Computed values

formula, space group, functional, result
tetragonal Hf-Ti-Ag-Cu compound HfTiAgCu, P4mm, PET-OMat-S (machine-learned potential), incompressibility 115 GPa
Hf4RhZn, P4/mmm, r2SCAN+SOC, heat of formation -0.4 eV/atom